Calculated properties

Formula  Symmetry  System  Functional  Result
Cd1 F2  -  2D sheet  GGA-PBE  mean distance to the closest neighbouring atom 2.277 Å; thickness between the outermost atoms 2.003 Å; a-axis length 3.542 Å; average distance from the F site to its 3 nearest neighbors 2.277 Å
Ag1 Br6 Cs2 P1  P4/mmm, tetragonal  on the lattice of Cs2AuPBr6  r²SCAN  mean distance to the closest neighbouring atom 2.840 Å; average distance from the Ag site to its 4 nearest neighbors 2.640 Å
Hf3SnO8  C2/m  on the lattice of Ge3SnO8  r²SCAN  mean distance to the closest neighbouring atom 1.969 Å; average distance from the Hf site to its 6 nearest neighbors 1.980 Å
InCrO3  R3c  +2% biaxial strain in the (11-20) plane, other dimensions held  GGA-PBE  mean distance to the closest neighbouring atom 2.045 Å; distance from chromium to the closest atom in its first coordination shell 2.010 Å; longest Cr–X distance (X = first-shell neighbor) 2.105 Å